Computed values

crystal & system & theory & vertical position of O above the clean surface's outermost atoms [Å] & r(O–nearest Rh) [Å] & r(O···O) to the closest other O in the layer [Å] & atoms-in-molecules (AIM) charge of oxygen [e] \\
\hline
subsurface interstitial O under the stepped Rh(211) surface & the most weakly bound atom of an adsorbed layer of 5.6 O atoms/nm² (4 per cell), with the others left on the surface, most stable site up to 2.15 Å deep & rev-vdW-DF2 & -2.56 & 1.96 & 3.88 & -0.81 \\